[GGA-PBE] Al1 As6 Ga5 in R3, +1.2% biaxial strain in the (0001) plane (remark: doubtful: the gap is so narrow that the bands may be inverted): hole mass (harmonic mean over directions) = 0.064 m_e
[GGA-PBEsol] InAl7N8 in Cm: hole mass (harmonic mean over directions) = 0.945 m_e
[r²SCAN] BST 50/50 in Pmm2, +0.8% uniaxial strain along [001] (remark: doubtful): hole mass (harmonic mean over directions) = 1.216 m_e
[GGA-PBEsol] Cd1 Ga1 O8 Sc3 Zn1 in R3m, on the lattice of ZnCdGaAl3O8: hole mass (harmonic mean over directions) = 0.951 m_e